First-principles data

We ran r²SCAN on N substituting for O (site 5 of 5) in NbVO5 [Cc] (1 in 20) (remark: doubtful: it includes the strain energy of another functional's geometry) and found that its substitution energy is 4.93 eV. When As substituting for Si (site 4 of 4) in ZrTiSi4 [Amm2] (1 in 20) is calculated with PBEsol, the substitution energy is 0.38 eV. When As substituting for Se in antifluorite Li2Se [Fm-3m] (1 in 16) is calculated with r²SCAN, the substitution energy is 3.35 eV. We ran SevenNet-0 (machine-learned potential) on C substituting for N (C_{N}) in aluminum nitride (1/18 substitution) and found that its substitution energy is 3.80 eV. We ran PBEsol on Li substituting for Cu (Li_{Cu}) in SrCu2As2 [I4/mmm] (1/10 substitution) and found that its substitution energy is -0.90 eV. When Mg substituting for Li in Li2CuP [P63/mmc] (1 in 16) is calculated with r²SCAN, the substitution energy is 0.97 eV. When Pb substituting for Au (Pb_{Au}) in gold(I) bromide [P42/ncm] ((001)-oriented, in-plane biaxial strain of -1.6%, 1 of 16 sites doped) is calculated with PET-OMat-S+D3(BJ) (machine-learned potential), the substitution energy is -0.77 eV. We ran r²SCAN on C substituting for N (C_{N}) (next to 3 Al and 1 Ga) in Ga4AlN3P2 [Cm] (1/9 substitution) and found that its substitution energy is 1.95 eV. We ran PBEsol on S substituting for Sb (S_{Sb}) in ordered InP0.5Sb0.5 [R3m] (1/7 substitution) and found that its substitution energy is -0.68 eV. When Si substituting for In (Si_{In}) in ordered In0.5Ga1.5O3 [R3] (1/4 substitution) is calculated with PBEsol, the substitution energy is -1.13 eV. We ran MACE-MPA-0 (machine-learned potential) on Al substituting for Ge (Al_{Ge}) (site 5 of 5) in ordered Ge0.625Si0.375 [P3m1] (1/20 substitution) and found that its substitution energy is 0.23 eV. We ran PET-MAD-S 1.6 (machine-learned potential) on Sn substituting for Sb (Sn_{Sb}) in gallium antimonide (1/16 substitution) and found that its substitution energy is 0.74 eV. When I substituting for Te (I_{Te}) (next to 1 Hf and 2 Zr) in a sheet of HfZrNbTe6 (1/18 substitution) is calculated with r²SCAN (remark: doubtful: it includes the strain energy of another functional's geometry), the substitution energy is -0.20 eV. We ran PET-OMat-S (machine-learned potential) on B substituting for C (B_{C}) in HfTiCSi [Pmc21] (1/8 substitution) and found that its substitution energy is -1.29 eV. We ran MACE-MPA-0+D3(BJ) (machine-learned potential) on Si substituting for Al (Si_{Al}) (site 4 of 4) in Al4TeSe2S [P3m1] (ε_biaxial = +0.75%, strain plane (0001) in the ordered-cell basis, doping level 1/16) and found that its substitution energy is 0.96 eV. When Sn substituting for In (Sn_{In}) in In3ScAl2N6 [P31m] (1/9 substitution) is calculated with LDA (remark: doubtful: it includes the strain energy of another functional's geometry), the substitution energy is 0.88 eV. When F substituting for O (F_{O}) (4-fold site) in hafnium oxide [Pbca] (1/32 substitution) is calculated with r²SCAN, the substitution energy is 2.23 eV. When Ga substituting for In in Pt8In2As [P4/mmm] (1 in 8) is calculated with PET-MAD-S 1.6 (machine-learned potential), the substitution energy is 0.06 eV. When Cl substituting for N (Cl_{N}) (site 3 of 4) in ordered W0.5Mo0.5N [P3m1] (1/16 substitution) is calculated with PBE (remark: doubtful: it includes the strain energy of another functional's geometry), the substitution energy is 4.56 eV. When I substituting for Se (I_{Se}) (site 1 of 3) in ordered MoS0.5Se1.5 [P3m1] (1/12 substitution) is calculated with PBE (remark: doubtful: it includes the strain energy of another functional's geometry), the substitution energy is 1.75 eV. When Bi substituting for Te (Bi_{Te}) in ordered HgS0.8Te0.2 [I-4m2] (1/5 substitution) is calculated with LDA (remark: doubtful: it includes the strain energy of another functional's geometry), the substitution energy is 1.11 eV. When Lu substituting for Sr (Lu_{Sr}) in cubic strontium chloride (1/16 substitution) is calculated with PET-OMat-S (machine-learned potential), the substitution energy is 1.42 eV. We ran MACE-MPA-0 (machine-learned potential) on B substituting for Ga (B_{Ga}) (site 1 of 2) in GaAl2N3 [R3] (1/8 substitution) and found that its substitution energy is 0.42 eV. When Cd substituting for In (Cd_{In}) (site 3 of 4) in ordered In0.8Ga0.2Sb [Cm] (1/12 substitution) is calculated with PET-OMat-S (machine-learned potential), the substitution energy is 0.41 eV. We ran PBE on a Si substitutional (Si_{Ge}) in germanium (1/54 substitution) (remark: doubtful) and found that its substitution energy is 0.10 eV. When C substituting for N (C_{N}) (next to 3 Ge) in ordered Ge1.5Si1.5N4 [P-6] (1/16 substitution) is calculated with MS2 (remark: doubtful: it includes the strain energy of another functional's geometry), the substitution energy is 2.47 eV. We ran PBE+D3(BJ) on In substituting for Sn (In_{Sn}) in ordered Sn0.5Ge0.5Se2 [P-3m1] (1/4 substitution) and found that its substitution energy is 0.34 eV. We ran LDA on a Mg substitutional (Mg_{Ag}) in silver (1/27 substitution) (remark: doubtful) and found that its substitution energy is -0.64 eV. We ran PBEsol on S substituting for N (S_{N}) in niobium nitride [I41md] (1/18 substitution) (remark: doubtful: it includes the strain energy of another functional's geometry) and found that its substitution energy is 2.31 eV. When Pb substituting for Al (Pb_{Al}) in C15 CaAl2 [Fd-3m] (1/32 substitution) is calculated with PET-OMat-S (machine-learned potential), the substitution energy is 0.33 eV. When Ga substituting for Cd (Ga_{Cd}) in MgCdZn2O4 [Amm2] (1/4 substitution) is calculated with PET-OMat-S (machine-learned potential), the substitution energy is -1.50 eV. We ran PBE on C substituting for N (site 1 of 6) in InGa3Al2N6 [Cm] (1 in 12) and found that its substitution energy is 3.40 eV.